Calculated properties

At the SG4 level, Ta4IrCu3 [Pmmm] (+1.5% uniaxial strain along [010]) shows a calculated band gap of 0.00 eV.
At the r2SCAN+rVV10 level, trigonal La2CI2 [P-3m1] (cell parameters taken from Y2CI2) shows a calculated band gap of 0.17 eV.
At the HSE06+D3 level, rhombohedral HfTiSnS6 [R-3] ([11-20] axis strained uniaxially by +1.5%) shows a calculated band gap of 1.03 eV.
According to LAK, B2 RhAl [Pm-3m] (+1.5% biaxial strain in the (001) plane) has a calculated band gap of 0.00 eV.
At the v2-sregTM level, cubic caesium magnesium fluoride (CsMgF3) [Pm-3m] (initialized in the I4/mcm phase) shows a calculated band gap of 7.09 eV.
At the DFT-PBEsol level, TaPt2Ni [I4/mmm] (+2% uniaxial strain along [001]) shows a calculated band gap of 0.00 eV.
At the DFT-HSE06 level, tetragonal MgCd3O4 [P-4m2] shows a calculated band gap of 1.56 eV.
According to HISS, monoclinic Zn8AlGa [C2/m] (-1% (001) biaxial strain) has a calculated band gap of 0.00 eV.